Computed values

| crystal | space group | theory | remark | result |
|---|---|---|---|---|
| Cr1 Ta2 W2 Zr1 | C2/m | PET-OMat-S (machine-learned potential) | - | bulk modulus 208 GPa |
| PtAs2 | Pnnm | PET-OMat-S (machine-learned potential) | without LO-TO splitting | highest zone-center phonon frequency 267 cm-1 |